Sr2AsCl in I4_1/amd; r2SCAN meta-GGA; net moment 0.0 μB per atom
CaNiN2 (calcium nickel nitride) in Amm2; r2SCAN meta-GGA; net moment 0.0 μB per atom
YPd2Al in Fm-3m; DFT (PBEsol); density 7.81 g/cm³; states at Fermi level 0.50 per eV per atom
LiMgCdIn in F-43m; r2SCAN meta-GGA; energy of formation -0.2 eV per atom
Th2Mo2C3 (thorium molybdenum carbide) in C2/m; r2SCAN meta-GGA; volume 16 Å³ per atom
Na2ZnCoF6 (sodium zinc cobalt fluoride) in C2/m; r2SCAN+U; volume 11 Å³ per atom
Ba2NiGa in Cmcm; r2SCAN meta-GGA; largest atomic moment 0.06 μB; magnetisation 0.01 T; size of the spin polarisation at Fermi level 23 %; lead of parallel spins over the best other order 35.5 meV per magnetic atom
TiYO3F in C2/m; r2SCAN meta-GGA; energy of formation -3.7 eV per atom